Simulation summary

With DFT (r2SCAN), we obtain for a Zn atom (bonded to 4 O; 3.41 Å from the defect) at interstitial H (charge +1; as a hydroxyl; nearest metals Zn at 2.5 Å, Zn at 2.6 Å, Ga at 3.3 Å, Zn at 3.4 Å and In at 3.4 Å) in low-density non-crystalline InGaZnO₄ (mass density 5.24 g/cm³) (remark: not checked against measurements; a learned potential made the glass; includes a lasting rearrangement of the glass; without the cell's charged background, about 0.2 eV higher per unit of positive charge; with the core hole its sign may differ) an initial-state Zn 1s binding-energy shift (relative to its element's mean in the defect-free film) of -0.10 eV and an initial-state Zn 1s binding-energy shift (relative to the same atom without the defect) of 0.01 eV.
With DFT (r2SCAN), we obtain for a Ga atom (bonded to 4 O; 2.53 Å from the defect) at interstitial H (charge +1; as a hydroxyl; nearest metals Ga at 2.4 Å, Ga at 2.5 Å, Ga at 2.6 Å, Zn at 2.9 Å and Zn at 3.1 Å) in a-Ga-Zn-O (cation ratio Ga:Zn = 1:1) (remark: such values missed their lab check; a learned potential made the glass; includes a lasting rearrangement of the glass) a quadrupole coupling C_Q of ⁷¹Ga of -20.9 MHz and a field-gradient asymmetry η of 0.84.
With PBEsol on HSE06 geometries, we obtain for W on Hf's site next to a vacancy of Hf in HfZrO4 [Pc] (polar orthorhombic phase, Hf and Zr in alternate (001) planes, charge -3, spin 1/2, about C1 symmetry, nucleus: O with 1 W at 2.07 Å, 2 Zr at 2.16 to 2.35 Å and 1 Hf at 2.29 Å, 2.07 Å from the atom with the most spin) an isotropic ¹⁷O hyperfine coupling a of 1.79 MHz, an axial ¹⁷O hyperfine coupling b (A∥ = a + 2b) of -4.44 MHz, a quadrupole coupling eQVzz/h of ¹⁷O of -1.87 MHz and a net spin on the atom (in its Voronoi cell) of 0.042 electrons.
With CCSD(T) with measured sublimation enthalpies, we obtain for Pt(s) formation from PtF₆(g) and 3 CH₃CH₂OH(g) with 3 CH₃CHO(g) and 6 HF(g) as by-products a reaction enthalpy at 298 K of -9.31 eV.
Calculations on GeH₄ on an otherwise clean Cu(100) surface (coverage 0.99 per nm², reacted: split into GeH3 (on Cu) and H (on Cu), 1 Ge-H bond opened) with r2SCAN+rVV10 (remark: this method missed its lab check) yield a reactive adsorption energy from the gas (negative if exothermic) of -1.52 eV.
Calculations on Si₂Cl₆/NbSi₂(101̄2) (Si termination, N(CH₃)₂ precoverage 3.3 nm⁻²) (A = 1.53 nm²) with optB88-vdW//rev-vdW-DF2 (remark: the same calculation in rev-vdW-DF2 missed its lab check on clean surfaces; an adsorbed state may be short-lived) yield an adsorption energy (negative if bound) of -0.83 eV and a change in adsorption energy from the clean surface (positive if weaker) of -0.16 eV.
Calculations on an ordered monolayer of the carboxylic acid C13H10O2 (R-COOH → RCOO* + H*, R = biphenyl-4-yl, H* on a surface anion) on bare AlN(101̄0) surface (grafting density 2.59 molecules/nm², 2 per simulation cell) with r2SCAN+rVV10 on rev-vdW-DF2 geometries (remark: not checked against measurements) yield a reaction energy per molecule (from the uncoated surface and the gas, negative if favourable) of -5.44 eV.
With ωB97X-D3(BJ), we obtain for the gas-phase abstraction Ru(C2H5)Cp(CO)2 + F → Ru(C2H4)Cp(CO)2 + HF a C-H distance (reacting bond in the first reactant) of 1.10 Å, a C-H Mayer bond order (reacting bond in the first reactant) of 0.97, a Hirshfeld charge on the Ru in the first reactant of 0.33 e and a Hirshfeld charge on the C at the reaction site in the first reactant of -0.14 e.
With harmonic transition-state theory on RPBE//rev-vdW-DF2, we obtain for the reaction Zr(CH3)2(Cp)* → Zr(CH3)2* + (Cp)* on Al-terminated D023-ZrAl3(110) (remark: a much lower path may exist; DFT didn't follow the whole path) a log10 of the forward rate constant in s⁻¹ (200 °C) of -4.6, a log10 of the forward rate constant in s⁻¹ (300 °C) of -1.4, a log10 of the forward rate constant in s⁻¹ (400 °C) of 0.9 and a log10 of the backward rate constant in s⁻¹ (300 °C, per site at unit coverages) of 2.2.
With r2SCAN ΔSCF on r2SCAN+rVV10 geometries, we obtain for a surface O atom (bonded to 4 La; 0.8 Å below the adsorbate-free surface's top heavy atom; one of 2 alike) beside reacted NF3 (split into NO (with O from the slab, on La and O) and 3 × F (on La)) on unfunctionalized (0001) face of hexagonal La₂O₃ (adsorption density 0.83 nm⁻²) (remark: its lab check passed, but had no case like this; the substrate's O line converged slowly; other products may be lower) an initial-state part of the O 1s shift (relative to the substrate's own line) of -0.19 eV.
Calculations on HCHO(ads) → CH₂(ads) + O(ads) on CoSi₂(110) with mixed Co/Si termination with rev-vdW-DF2 yield a C-O distance in the transition state (breaking bond) of 1.84 Å, a magnitude of the transition state's imaginary frequency (rigid slab) of 386 cm-1, a net Bader charge on the adsorbate in the transition state of -1.46 e and a zero-point correction to the forward barrier of -0.07 eV.
With rev-vdW-DF2, we obtain for the transition state for diffusion of N into the Si/Ti-terminated Ti5Si3(0001) surface (2.1 N atoms/nm², between its most stable site up to 2.15 Å deep and that 2.15 to 4.3 Å deep) a largest displacement of a host atom of 0.60 Å and a strain energy of the host lattice of 1.04 eV.
Calculations on sulfur diffusing interstitially in Mo₃Si [Pm3̄n, No. 223] (at 1 bar S₂, assuming a dilute solution and no compound formation) with PBEsol + harmonic transition-state theory on rescaled r2SCAN geometries and vibrations (remark: not checked against measurements) yield a log10 of the permeability in atoms/(m s) (100 °C) of -48.7, a log10 of the permeability in atoms/(m s) (400 °C) of -19.0 and a log10 of the permeability in atoms/(m s) (800 °C) of -5.2.
With r2SCAN+rVV10, we obtain for the etch step (*Ge)2(*GeBr)GeBr + H2O(g) → (*Ge)2GeBr(OH) + *GeHBr (H2O breaking the Ge-Ge dimer bond) on Ge(100)-(2×1), with one Br on each dimer atom (1.28 nm² cell) a change in the cell's outward dipole (at the transition state, from the surface before the step) of 0.10 e Å, a Hirshfeld charge of the reacting O atom (at the transition state) of -0.20 e, a Hirshfeld charge of the reacting H atom (at the transition state) of 0.03 e and a change in the cell's outward dipole (with the products adsorbed, from the surface before the step) of 0.02 e Å.
Calculations on the first transition state in the aqueous cleavage of the Si-O bond of SiF-O at a corner of the cage Si4O6, whose other corners bear H (a cluster model of SiO2) by water (helped by H3PO4) (3 further explicit waters, etchant at 1 mol/L, associative path; at this point: Si-O forms) with B3LYP-D4/C-PCM yield a Si-O distance (bond to the leaving group) of 1.645 Å, a magnitude of the imaginary frequency of 79 cm-1, a Si-O distance (forming bond) of 2.529 Å and an angle between the forming bond and the bond to the leaving group of 80 degrees.
Calculations on Mg on Si's site next to vanadium (V, which isn't a vacancy) on Si's site in 4H-SiC [P63mc] (4H polytype, charge 0, spin 1/2, on the hexagonal site of Si and the quasi-cubic site of Si, about C1 symmetry, nucleus: Si with 4 C at 1.85 to 1.89 Å, 1.85 Å from the atom with the most spin, the higher in isotropic coupling's size of 2 such) with PBEsol on HSE06 geometries (remark: the isotropic part lacks core polarization) yield an isotropic ²⁹Si hyperfine coupling a of 16.1 MHz and an axial ²⁹Si hyperfine coupling b (A∥ = a + 2b) of -1.69 MHz.
With HSE06 on r2SCAN+rVV10 geometries, we obtain for polar orthorhombic (Pca21) Hf0.5Zr0.5O2 with Zn on 3.12% of the cation sites and compensating vacancies on 1.56% of the O sites ((111) film at 0% biaxial strain, one quasi-random Zr16Hf15ZnO63 cell, uniform polarization reversal with oxygen crossing the cation planes, through Pbcm) (remark: not checked against measurements) a switching barrier of 171.4 meV per formula unit.
Calculations on an antimony atom occupying an yttrium lattice site in C-type Y₂O₃ (charge -3, spin 1/2, on the Y site with 6 O at a mean 2.28 Å, about C2 symmetry, nucleus: O with 3 Y at 2.20 to 2.23 Å, 3.26 Å from the atom with the most spin, mean of 2 alike) with hybrid DFT (HSE06) (remark: this charge is never the stable one) yield a net p spin on the atom (in its PAW sphere) of 0.016 electrons.
With rev-vdW-DF2, we obtain for COOH adsorbed on a (211) iridium surface already carrying 1.6 ethylcyclopentadienyl ligands per square nanometer (A = 1.82 nm²) a shortest bond from adsorbate O to surface Ir of 2.15 Å, a shortest bond from adsorbate C to surface Ir of 1.97 Å, a longest O-C bond length within the adsorbate of 1.35 Å and a O-H bond length within the adsorbate of 0.98 Å.
With DFT (r2SCAN), we obtain for a silver atom occupying a titanium lattice site in tetragonal SrTiO₃ (defect charge of -3) (remark: such values missed their lab check) an initial-state O 1s binding-energy shift from the perfect crystal (mean over 6 atoms 2.2 Å from the defect's centre) of -0.22 eV.
Calculations on an ordered monolayer of the phosphonic acid C8H19O3P (R-PO(OH)2 → RPO3H* + ½ H2, R = octyl) on (0001) face of bare titanium with BEEF-vdW on rev-vdW-DF2 geometries (remark: this kind of calculation missed its lab check; r2SCAN+rVV10's magnetism here may be an artefact; at one density or more, without spin, though the layer may be magnetic; at one density or more, a packing with broken molecules is lower, so the layer may not last; at one density or more, a packing that reacted further is lower, so the layer may not last) yield a packing density with the lowest energy per molecule (out of 3.37, 3.85 and 4.49) of 3.37 molecules/nm².
Calculations on an In atom (neighbours O at 2.10, 2.15, 2.20, 2.25 and 2.63 Å; H at 1.98 Å; nearest metal Zn at 3.07 Å; 1.98 Å from the defect) at an O vacancy holding one H (charge 0; as H on metal; the missing O was bonded to 4 In; nearest metals In at 1.9 Å, In at 2.0 Å, In at 2.5 Å, In at 2.9 Å and In at 4.1 Å) in a-In–Ga–Zn–O with cation ratio In:Ga:Zn = 10:1:1 with LAK on r2SCAN geometries (remark: not checked against measurements; a learned potential made the glass; it may ionize in a larger cell; the isotropic part lacks core polarization; this form is never the stable one in HSE06) yield an isotropic ¹¹⁵In hyperfine coupling of 558 MHz, a principal ¹¹⁵In hyperfine value (smallest in size) of 531 MHz, a principal ¹¹⁵In hyperfine value (middle in size) of 534 MHz and a principal ¹¹⁵In hyperfine value (largest in size) of 610 MHz.
With r2SCAN on HSE06 geometries, we obtain for As on Ga's site next to O on As's site in zinc-blende GaAs [F-43m] (charge 0, spin 1/2, about C3v symmetry, nucleus: As with 3 Ga at 2.45 to 2.48 Å and 1 As at 2.49 Å, 2.49 Å from the atom with the most spin, mean of 3 alike) (remark: this charge is never the stable one; the cell is far too small for this state; the isotropic part lacks core polarization; in a test radical the isotropic part was over 25% off the all-electron value) an isotropic ⁷⁵As hyperfine coupling a of 123 MHz and an axial ⁷⁵As hyperfine coupling b (A∥ = a + 2b) of 6.84 MHz.
With ωB97M-V/SMD//B3LYP-D4, we obtain for the first-formed intermediate in the aqueous reaction of HF with the SiO₂ model cluster Si(OH)F₂-OSiH₃ that cleaves the silicon–oxygen bond (6 further explicit waters, etchant at 1 mol/L, associative path; at this point: adduct) a Si-O Wiberg bond order (bond to the leaving group) of 0.66, an intrinsic atomic orbital charge on the central Si of 2.00 e and an intrinsic atomic orbital charge on the leaving O of -1.01 e.